{"formula": "V₄CTe₅", "sg": "C2/m", "xc": "r2SCAN+rVV10", "ωp [eV]": 1.17, "Fermi-surface rms average of vF [×10⁵ m/s]": 1.64, "product of resistivity and mean free path [×10⁻¹⁶ Ω m²]": 68.7, "ħω_p,min [eV]": 0.62, "ħω_p (max) [eV]": 1.79, "resistivity × MFP along the best axis [×10⁻¹⁶ Ω m²]": 31.9}
{"formula": "Y₂ZnSe (yttrium zinc selenide)", "sg": "R3̄m", "xc": "r2SCAN meta-GGA", "ωp [eV]": 3.44, "Fermi-surface rms average of vF [×10⁵ m/s]": 4.69, "product of resistivity and mean free path [×10⁻¹⁶ Ω m²]": 20.6, "ħω_p,min [eV]": 2.52, "ħω_p (max) [eV]": 3.82, "resistivity × MFP along the best axis [×10⁻¹⁶ Ω m²]": 16.9}
{"formula": "intermetallic MgZr₃Co₂", "sg": "P4/mmm", "xc": "r2SCAN meta-GGA", "ωp [eV]": 2.62, "Fermi-surface rms average of vF [×10⁵ m/s]": 2.90, "product of resistivity and mean free path [×10⁻¹⁶ Ω m²]": 23.9, "ħω_p,min [eV]": 1.24, "ħω_p (max) [eV]": 3.09, "resistivity × MFP along the best axis [×10⁻¹⁶ Ω m²]": 17.8}
{"formula": "intermetallic ScMg₂In", "sg": "Amm2", "xc": "r2SCAN meta-GGA", "ωp [eV]": 3.84, "Fermi-surface rms average of vF [×10⁵ m/s]": 5.20, "product of resistivity and mean free path [×10⁻¹⁶ Ω m²]": 18.5, "ħω_p,min [eV]": 3.47, "ħω_p (max) [eV]": 4.12, "resistivity × MFP along the best axis [×10⁻¹⁶ Ω m²]": 16.4}
{"formula": "intermetallic Nb₈Au", "sg": "I4/mmm", "xc": "r2SCAN meta-GGA", "ωp [eV]": 4.68, "Fermi-surface rms average of vF [×10⁵ m/s]": 4.37, "product of resistivity and mean free path [×10⁻¹⁶ Ω m²]": 10.3, "ħω_p,min [eV]": 4.25, "ħω_p (max) [eV]": 5.43, "resistivity × MFP along the best axis [×10⁻¹⁶ Ω m²]": 7.69}
{"formula": "intermetallic ScHfPdPt", "sg": "F4̄3m", "xc": "r2SCAN meta-GGA", "ωp [eV]": 5.79, "Fermi-surface rms average of vF [×10⁵ m/s]": 5.54, "product of resistivity and mean free path [×10⁻¹⁶ Ω m²]": 8.33}
{"formula": "intermetallic Y₂NiRh₃", "sg": "R3̄m", "xc": "r2SCAN meta-GGA", "ωp [eV]": 3.42, "Fermi-surface rms average of vF [×10⁵ m/s]": 3.44, "product of resistivity and mean free path [×10⁻¹⁶ Ω m²]": 15.7, "ħω_p,min [eV]": 3.40, "ħω_p (max) [eV]": 3.44, "resistivity × MFP along the best axis [×10⁻¹⁶ Ω m²]": 15.3}
{"formula": "Ti₅Sn₃Si (titanium tin silicide)", "sg": "P6₃/mcm", "xc": "r2SCAN meta-GGA", "ωp [eV]": 2.56, "Fermi-surface rms average of vF [×10⁵ m/s]": 2.69, "product of resistivity and mean free path [×10⁻¹⁶ Ω m²]": 21.0, "ħω_p,min [eV]": 2.06, "ħω_p (max) [eV]": 3.35, "resistivity × MFP along the best axis [×10⁻¹⁶ Ω m²]": 13.4}
{"formula": "intermetallic CaPd₄ZnAl₂", "sg": "R3̄m", "xc": "r2SCAN meta-GGA", "ωp [eV]": 5.55, "Fermi-surface rms average of vF [×10⁵ m/s]": 7.32, "product of resistivity and mean free path [×10⁻¹⁶ Ω m²]": 12.7, "ħω_p,min [eV]": 4.47, "ħω_p (max) [eV]": 6.02, "resistivity × MFP along the best axis [×10⁻¹⁶ Ω m²]": 11.0}
{"formula": "intermetallic HoMgIn", "sg": "P6̄2m", "xc": "r2SCAN meta-GGA", "ωp [eV]": 1.90, "Fermi-surface rms average of vF [×10⁵ m/s]": 5.22, "product of resistivity and mean free path [×10⁻¹⁶ Ω m²]": 73.6, "ħω_p,min [eV]": 1.53, "ħω_p (max) [eV]": 2.48, "resistivity × MFP along the best axis [×10⁻¹⁶ Ω m²]": 45.2}
{"formula": "Ta₆O₁₃ (tantalum oxide)", "sg": "C2/m", "xc": "r2SCAN meta-GGA", "ωp [eV]": 2.80, "Fermi-surface rms average of vF [×10⁵ m/s]": 3.55, "product of resistivity and mean free path [×10⁻¹⁶ Ω m²]": 25.7, "ħω_p,min [eV]": 0.73, "ħω_p (max) [eV]": 4.28, "resistivity × MFP along the best axis [×10⁻¹⁶ Ω m²]": 11.9}
{"formula": "La2RhGa10", "sg": "I4/mmm", "xc": "r2SCAN meta-GGA", "ωp [eV]": 3.50, "Fermi-surface rms average of vF [×10⁵ m/s]": 5.53, "product of resistivity and mean free path [×10⁻¹⁶ Ω m²]": 24.7, "ħω_p,min [eV]": 2.54, "ħω_p (max) [eV]": 3.89, "resistivity × MFP along the best axis [×10⁻¹⁶ Ω m²]": 20.4}
{"formula": "SrRh₄As₃ (strontium rhodium arsenide)", "sg": "P4/mmm", "xc": "r2SCAN meta-GGA", "ωp [eV]": 3.67, "Fermi-surface rms average of vF [×10⁵ m/s]": 5.11, "product of resistivity and mean free path [×10⁻¹⁶ Ω m²]": 19.0, "ħω_p,min [eV]": 3.12, "ħω_p (max) [eV]": 3.91, "resistivity × MFP along the best axis [×10⁻¹⁶ Ω m²]": 16.1}
{"formula": "intermetallic Hf₂ZrPt₂", "sg": "P4/mbm", "xc": "r2SCAN meta-GGA", "ωp [eV]": 2.70, "Fermi-surface rms average of vF [×10⁵ m/s]": 2.39, "product of resistivity and mean free path [×10⁻¹⁶ Ω m²]": 18.3, "ħω_p,min [eV]": 2.31, "ħω_p (max) [eV]": 3.35, "resistivity × MFP along the best axis [×10⁻¹⁶ Ω m²]": 12.5}
{"formula": "HgSbP", "sg": "P3m1", "xc": "r2SCAN+rVV10", "ωp [eV]": 5.54, "Fermi-surface rms average of vF [×10⁵ m/s]": 10.6, "product of resistivity and mean free path [×10⁻¹⁶ Ω m²]": 17.7, "ħω_p,min [eV]": 5.24, "ħω_p (max) [eV]": 6.09, "resistivity × MFP along the best axis [×10⁻¹⁶ Ω m²]": 15.4}
{"formula": "intermetallic Mg₈PtGa₂", "sg": "C2/m", "xc": "r2SCAN meta-GGA", "ωp [eV]": 4.90, "Fermi-surface rms average of vF [×10⁵ m/s]": 8.01, "product of resistivity and mean free path [×10⁻¹⁶ Ω m²]": 17.4, "ħω_p,min [eV]": 4.39, "ħω_p (max) [eV]": 5.33, "resistivity × MFP along the best axis [×10⁻¹⁶ Ω m²]": 15.1}